Computed values

| formula | symmetry | system | theory | remark | result |
|---|---|---|---|---|---|
| monoclinic HfO2 | P21/c | Zr on Hf's site next to interstitial H, charge -1, C1 symmetry, local vibrational mode: the highest of 3 | HSE06 at r2SCAN's lattice | - | harmonic wavenumber 1494 cm-1 |
| dissociation step *CHCHC → *CHC + *CH on the (211) facet of Ir | - | - | RPBE//rev-vdW-DF2 | not checked against measurements | energy change of the surface reaction, each species adsorbed on its own -0.15 eV |
| strontium- and germanium-codoped wurtzite AlN, with 12.5% and 12.5% of cation sites occupied, respectively | - | zero pressure, one Al36Sr6Ge6N48 SQS | DFT (PBEsol) | not checked against measurements | lattice parameter a 3.218 Å; cell parameter c 5.156 Å |
| amorphous Al2O3 film surface with an areal OH density of 7.2/nm² | - | reaction [C5H7O2]* + Hf(NMe2)4 → NMe2* + [C5H7O2]Hf(NMe2)3* (Hf(NMe2)4 = tetrakis(dimethylamido)hafnium) at a full inhibitor layer of acetylacetone (enol) (bound by Hacac + OH* → C5H7O2* + H2O; 3.6 per nm²), 1.11 nm² of surface per supercell | r2SCAN+rVV10 | not checked against measurements; a higher saddle may lie on the way; from a constrained structure, not a true saddle; one patch of a glass that a learned potential made; the slab has a lower form | apparent activation energy relative to the separated reactants 0.77 eV; ΔE‡ (from the adsorbed state) 1.50 eV |
| pristine NiAl(110) | - | N atom (bonded to 3 H, and to Al of the surface) of intact adsorbed NH3, surface coverage 1.08 nm⁻² | r2SCAN+rVV10 | - | bond length d(N-H) 1.02 Å; adsorbate–surface N–Al bond length 2.07 Å; vertical position with respect to the top non-H surface atom prior to adsorption 2.2 Å |
| the gas-phase reaction GaHCl2 → GaCl2 + H | - | - | a collision-limit estimate on ωB97M-V//PBE0-D3(BJ) | not checked against measurements | common logarithm of an upper bound on the high-pressure-limit rate constant in s⁻¹ at 200 °C -19.1; common logarithm of an upper bound on the high-pressure-limit rate constant in s⁻¹ at 300 °C -12.8; common logarithm of an upper bound on the high-pressure-limit rate constant in s⁻¹ at 400 °C -8.5 |
| gas-phase electron-impact dissociative ionization SiOI + e⁻ → I⁺ + SiO + 2e⁻ | - | - | CCSD(T)//ωB97X-D3(BJ) | not checked against measurements | 0 K thermochemical threshold energy 10.68 eV |
| gas-phase dissociative ionization e⁻ + AlMe2F → AlMe2⁺ + F + 2 e⁻ | - | - | CCSD(T)//ωB97X-D3(BJ) | not checked against measurements | 0 K thermochemical threshold energy 13.13 eV |